DFT results

At the RPBE-D3//r2SCAN+rVV10 level, AlMe3 adsorbed on α-quartz SiO2(0001) with 9.7 F per nm² (coverage 0.70 per nm², intact) (remark: not checked against measurements; at best metastable, as a reacted form is lower in r2SCAN+rVV10) shows a ΔE_ads relative to ½ Al2(CH3)6(g) of 0.08 eV.